{"formula": "NiFe2", "sg": "#139", "case": "relaxed from Fmmm", "xc": "PBE", "theoretical density [g/cm^3]": 8.193, "average nearest-neighbour interatomic distance [Å]": 2.502, "lattice parameter along the a axis [Å]": 2.502, "unit cell dimension c [Å]": 11.03, "shortest distance between nickel and a neighbouring atom [Å]": 2.502}
{"formula": "fcc yttrium", "sg": "#225", "xc": "PBEsol", "theoretical density [g/cm^3]": 4.805, "average nearest-neighbour interatomic distance [Å]": 3.516, "lattice parameter along the a axis [Å]": 4.972, "mean distance d_avg of the 12 nearest atoms from the Y site [Å]": 3.516, "measured": "Y (hcp, P63/mmc): density = 4.475 g/cm³ (293 K)"}
{"formula": "Ga2InBSb4", "sg": "#25", "xc": "PBEsol", "theoretical density [g/cm^3]": 5.791, "average nearest-neighbour interatomic distance [Å]": 2.557, "lattice parameter along the a axis [Å]": 4.193, "b [Å]": 4.203, "unit cell dimension c [Å]": 12.24, "mean distance d_avg of the 4 nearest atoms from the B site [Å]": 2.414}
{"formula": "Al2AsP", "sg": "#160", "xc": "PBEsol", "theoretical density [g/cm^3]": 3.064, "average nearest-neighbour interatomic distance [Å]": 2.393, "lattice parameter along the a axis [Å]": 3.942, "unit cell dimension c [Å]": 19.32, "mean distance d_avg of the 4 nearest atoms from the P site [Å]": 2.390}